1. Sc5GeS4 (space group I4/m): r2SCAN meta-GGA states at the Fermi level per eV per atom of its element (Sc 3d) 0.69, states at the Fermi level per eV per atom of its element (Ge 4s) 0.004, states at the Fermi level per eV per atom of its element (Ge 4p) 0.13, states at the Fermi level per eV per atom of its element (S 3p) 0.056
2. Ba2CaPdO6 (space group Fm-3m): r2SCAN meta-GGA states at the Fermi level per eV per atom of its element (Ba 5d) 0.12, states at the Fermi level per eV per atom of its element (Ca 3d) 0.050, states at the Fermi level per eV per atom of its element (Pd 4d) 1.24, states at the Fermi level per eV per atom of its element (O 2p) 0.95